Calculated properties

When Ag2Cr3TaS8 (space group R-3m) is calculated with r2SCAN, the elastic shear modulus is 28.3 GPa, the elastic modulus is 76.4 GPa, the Poisson coefficient is 0.35, the crystallographic density D$_{x}$ is 4.97 g/cm^3, the bulk modulus −V(∂P/∂V) is 86.0 GPa and the Ranganathan–Ostoja-Starzewski anisotropy index is 0.42. When Ca3GeS4 (space group Pmm2) is calculated with r2SCAN, the elastic shear modulus is 37.4 GPa, the elastic modulus is 92.4 GPa, the Poisson coefficient is 0.23, the crystallographic density D$_{x}$ is 2.94 g/cm^3, the bulk modulus −V(∂P/∂V) is 58.0 GPa and the Ranganathan–Ostoja-Starzewski anisotropy index is 0.48.